Task: estimate the LDA result for the (1 0 0) surface of MgLiBN2 in I-4m2 (3.8 Å film).
Answer: E_vac − E_CBM 2.49 eV

Q: What does HISS give for the (0 1 0) surface of Bi2AgSe3Cl in P2_1/m (6.1 Å film)?
A: The E_vac − E_CBM is 3.98 eV.

Q: What does HSE03 give for the (10-10) surface of AgRbF2 in R-3m (7.1 Å film)?
A: The E_vac − E_CBM is 2.68 eV.

Task: estimate the r2SCAN+D3(BJ) result for a sheet of CrS2 in R3m (1 layer).
Answer: E_vac − E_CBM 5.06 eV

Task: estimate the HSE result for the (10-10) surface of BaGdO3 in R-3c (5.3 Å film).
Answer: E_vac − E_CBM 3.54 eV

Task: estimate the HSE result for the (0 1 0) surface of GaCdAgTe3 in Cm (4.4 Å film).
Answer: E_vac − E_CBM 3.10 eV

Task: estimate the GGA-PBEsol result for the (0 1 0) surface of dicalcium manganate in Pbam (13.9 Å film).
Answer: E_vac − E_CBM 2.92 eV

Task: estimate the r²SCAN result for the (1 0 0) surface of AlGa4Sb5 in I-4 (19.4 Å film).
Answer: E_vac − E_CBM 4.02 eV

Task: estimate the r2SCAN+D3(BJ)-ATM result for the (0 1 0) surface of Zn2CdMgSe4 in Cm (4.1 Å film).
Answer: E_vac − E_CBM 3.33 eV

Q: What does HSE give for the (001) surface of SrGeN2 in P21/c (10.5 Å film)?
A: The E_vac − E_CBM is 1.34 eV.

Q: What does r2SCAN+D4 give for the (0 1 0) surface of LuSeO3Cl in Pnma (10.2 Å film)?
A: The E_vac − E_CBM is 2.92 eV.

Task: estimate the mBEEF result for the (0 1 0) surface of Ag2BaTe2 in Pnma (4.6 Å film).
Answer: E_vac − E_CBM 3.06 eV

Q: What does r²SCAN give for As substituting for P in a sheet of AlNaP2Se6 (7.14% As)?
A: The E_vac − E_CBM is 4.07 eV.

Task: estimate the TASK result for the (11-20) surface of Al5P2As2Sb in R3m (4.0 Å film).
Answer: E_vac − E_CBM 3.10 eV

Q: What does LDA give for a (11-20) film of SrCuAs (about 8 Å thick (on the ordered crystal's own axes))?
A: The E_vac − E_CBM is 3.27 eV.

Task: estimate the r2SCAN+rVV10 result for Pt substituting for Ni in a sheet of nickel disulfide (1 in 8).
Answer: E_vac − E_CBM 4.42 eV